{"compound": "rutile GeO2 (P42/mnm) containing 7.5×10²⁰ cm⁻³ substitutional W on Ge sites (2.08% site fraction)", "system": "periodic neutral dopants, r2SCAN lattice of the undoped material, dopant site symmetry mmm, SOC not included", "method": "LAK on r2SCAN geometries", "remark": "not checked against measurements; another form is close in energy, and other methods may prefer it", "mean energy of the minority-spin W d level in the conduction band above the valence band edge [eV]": 4.85, "E − EV at the bottom of the minority-spin W d conduction-band level [eV]": 4.44, "upper band edge of the W d level (minority spin) in the CB above the VB edge [eV]": 5.42, "fractional occupation of the conduction-band W d level in the minority spin channel [%]": 0.0, "fraction of the minority-spin W d conduction-band state localized on W [%]": 60}
{"compound": "hexagonal MoC", "space_group": "P-6m2", "system": "Fe solute, chemical-potential range limited by precipitation of the pure elements or by vacancies forming spontaneously, without other compounds as competing phases", "method": "optB86b-vdW on r2SCAN geometries", "remark": "the same calculation in r2SCAN missed its lab check; this route is in doubt", "activation energy for C-vacancy-mediated diffusion at equilibrium under Mo-rich conditions, referenced to the most stable site [eV]": 6.19, "equilibrium Ea for C-vacancy-assisted diffusion from the ground-state site, C-rich [eV]": 7.54}